First-principles data

At the r2SCAN+rVV10 level, UPa2Rb2Se6 in No. 12 shows a nearest neighbours (Pa–Se) of 2.90 Å, a nearest neighbours (U–Se) of 2.95 Å and a nearest neighbours (Rb–Se) of 3.43 Å.